Compound & Space group & System & Functional & Result \\
\hline
Ge1 Ni1 Pd1 & P4/nmm & +1.5% strain along [110], no Poisson relaxation & PET-OMat-S (machine-learned potential) & energy relative to the unstrained cell 2.232 meV/atom; uniaxial stress, positive in tension 3.370 GPa \\
wurtzite-kesterite silver zinc tin sulfide & - & -0.75% (001) biaxial strain & r²SCAN & volume 22.9 Å³/atom \\